DFT results

According to r2SCAN, ordered In0.5Al0.5P in No. 115 (on the lattice of GaAlP2) has a shear modulus (VRH average) of 38.26 GPa, a polycrystalline Young's modulus (Hill) of 104.3 GPa, a second-order elastic constant C11 of 190.9 GPa, a second-order elastic constant C12 of 81.10 GPa and a second-order elastic constant C13 of 110.1 GPa.
At the PET-MAD-S 1.6+D3(BJ) (machine-learned potential) level, Cd4HgS5 in Imm2 shows a shear modulus (VRH average) of 12.93 GPa and a polycrystalline Young's modulus (Hill) of 36.24 GPa.
According to rigid-ion Morse (force field), zirconium orthogermanate in No. 31 has a shear modulus (VRH average) of 120.8 GPa, a polycrystalline Young's modulus (Hill) of 315.3 GPa, a Poisson's ratio from the Hill-averaged bulk and shear moduli of 0.305, a longitudinal sound velocity vl (polycrystalline) of 8.700 km s⁻¹, a transverse acoustic velocity vT in polycrystalline form of 4.606 km s⁻¹ and a θD^el of 687.6 K.
According to PET-OMAD-S (machine-learned potential), Ag5PdSn2 in Pmm2 has a shear modulus (VRH average) of 32.58 GPa, a polycrystalline Young's modulus (Hill) of 88.65 GPa, a Poisson's ratio from the Hill-averaged bulk and shear moduli of 0.360, a longitudinal sound velocity vl (polycrystalline) of 3.783 km s⁻¹, a transverse acoustic velocity vT in polycrystalline form of 1.768 km s⁻¹ and a θD^el of 227.9 K.